{"formula": "interstitial H near the interface of amorphous HfO2 on amorphous SiO2", "case": "0.7 Å into the amorphous SiO2 from interface 2, bonded to 1 O at charge +1, bonded to 1 Hf at charge -1", "xc": "TASK", "remark": "one site in one model; a metastable level in HSE06; the H stays a proton, with its electrons on the stack's own atoms; its depth differs with its charge; the same calculation in HSE06 missed its lab check", "(+1/0) charge transition level above the VBM of amorphous HfO2 [eV]": 4.80, "(0/-1) charge transition level above the VBM of amorphous HfO2 [eV]": 1.39}